Computed values

Compound  Space group  System  Method  Remark  Result
Zn3Rb2O4  C2/c  neutral Zn vacancy (site 2 of 2), 36-atom supercell, elemental reference states  r²SCAN+D3(BJ)  -  defect formation energy 5.4 eV
Sb4Te3  R-3m  Zr substitutional on Sb (6-fold site), 1 out of 16  r2SCAN  doubtful  lattice constant c 43.94 Å
Sc2LuMg3N3O3  C2/m  -  LDA  -  volume 11 Å³ per atom
VCu2S4  -  isolated sheet  BEEF-vdW  -  work function 6.2 eV
In3Al3As4Sb2  C222  neutral Sb vacancy, 24-atom cell, from the pure elements  PBEsol+D3(BJ)  doubtful: it includes the strain energy of another functional's geometry  defect formation energy 2.8 eV
MnTiSe4  C2/m  isolated sheet, 1L  HSE06  doubtful: this k-mesh is coarse for a metal  work function 5.6 eV
SrHN  Pnma  -  r2SCAN  -  energy of formation -0.8 eV per atom
Zn4AgCa  F-43m  -  r2SCAN  -  lattice constant a 7.420 Å
SnMgCs2S4  I-42m  -  HSE06  -  energy of formation -1.1 eV per atom
NbBC  P-6m2  -  PBEsol  doubtful: the cell and its end members may not have kept one structure  energy of mixing from NbB2 and NbC2 in the P63/mmc structure -247.6 meV/atom
Ni2CoMo  I4/mmm  (100)-oriented surface, slab thickness = 7.0 Å  r2SCAN  -  work function 4.8 eV
ZnIrLa  Pnma  -  PBEsol  -  elastic Debye temperature 213.6 K